Computed values

Q: What does rev-vdW-DF2//r2SCAN+rVV10 give for the etch reaction GaF3(s) + 3 H2O(g) → Ga(OH)3(g) + 3 HF(g) of bulk solid GaF₃ (R-3c) (remark: only r2SCAN+rVV10 has a lab check's verdict)?
A: The energy of the overall reaction per atom removed is 2.83 eV.

Q: What does RPBE//r2SCAN+rVV10 give for the reaction La* + 3 Cl* + CH3SH(g) → La vacancy + LaCl2(SCH3)(g) + HCl(g) at a top La atom (originally bonded to 8 Cl) on LaCl₃ (101̄0) surface (1.96 nm² surface cell) (remark: r2SCAN+rVV10 missed its lab check on which materials etch)?
A: The energy of the overall reaction per atom removed is 3.11 eV.

Q: What does HSE06-D3(BJ)//r2SCAN+rVV10 give for the reaction Al* + 3 F* + iPrOH(g) → Al vacancy + AlF2(OiPr)(g) + HF(g) at a top Al atom (originally bonded to 6 F) on six-coordinate site of α-AlF₃(011̄2) (1.92 nm² surface cell) (remark: r2SCAN+rVV10 missed its lab check on which materials etch)?
A: The energy of the overall reaction per atom removed is 5.73 eV.

Q: What does r2SCAN+rVV10 give for the etch reaction MnCl2(s) + 2 PEt3(g) → MnCl2(PEt3)2(g) of bulk solid MnCl₂ (R-3m)?
A: The energy of the overall reaction per atom removed is -0.20 eV.

Task: estimate the rev-vdW-DF2//r2SCAN+rVV10 result for the etch reaction CuCl(s) + pyridine(g) → CuCl(py)(g) (py = pyridine) of bulk solid CuCl (F-43m) (remark: only r2SCAN+rVV10 has a lab check's verdict).
Answer: energy of the overall reaction per atom removed 0.12 eV

Task: estimate the RPBE//r2SCAN+rVV10 result for the etch reaction SnF4(s) + 3 Hdmae(g) → SnF(dmae)3(g) + 3 HF(g) (dmae = 2-dimethylaminoethoxide) of bulk solid SnF₄ (I4/mmm) (remark: only r2SCAN+rVV10 has a lab check's verdict).
Answer: energy of the overall reaction per atom removed 0.98 eV

Q: What does r2SCAN+rVV10 give for the etch reaction 1/2 Y2O3(s) + 3 HCl(g) + 2 THF(g) → YCl3(THF)2(g) + 1.5 H2O(g) of bulk solid Y₂O₃ (Ia-3)?
A: The energy of the overall reaction per atom removed is -1.62 eV.

Task: estimate the HSE06-D3(BJ)//r2SCAN+rVV10 result for the etch reaction InF3(s) + 2 H2O(g) → InF(OH)2(g) + 2 HF(g) of bulk solid InF₃ (R-3c) (remark: only r2SCAN+rVV10 has a lab check's verdict).
Answer: energy of the overall reaction per atom removed 3.79 eV

Task: estimate the HSE06-D3(BJ)//r2SCAN+rVV10 result for the reaction Cu* + 2 Cl* + iPrOH(g) → Cu vacancy + CuCl(OiPr)(g) + HCl(g) at a top Cu atom (originally bonded to 4 Cl) on CuCl₂ (001) surface (1.67 nm² surface cell) (remark: r2SCAN+rVV10 missed its lab check on which materials etch; a lower magnetic state may exist; its electronic state is in doubt).
Answer: energy of the overall reaction per atom removed 4.31 eV

Task: estimate the r2SCAN+rVV10 result for the reaction Hf* + 4 F* + 2 NH3(g) → Hf vacancy + HfF4(NH3)2(g) at a top Hf atom (originally bonded to 6 F; already out on the surface, 6.3 Å from its lattice site) on fluorinated m-HfO₂(1̄11), F areal density 18.3 × 10¹⁴ cm⁻² (rebuilt surface, 1.31 nm² simulation cell) (remark: not checked against measurements; the surface has many rebuilt forms, and lower ones may exist; the surface is metastable, as it has a lower form).
Answer: energy of the overall reaction per atom removed 0.55 eV

Q: What does RPBE//r2SCAN+rVV10 give for the etch reaction PbF2(s) + 2 CH3OH(g) → Pb(OCH3)2(g) + 2 HF(g) of bulk solid PbF₂ (Fm-3m) (remark: only r2SCAN+rVV10 has a lab check's verdict)?
A: The energy of the overall reaction per atom removed is 2.51 eV.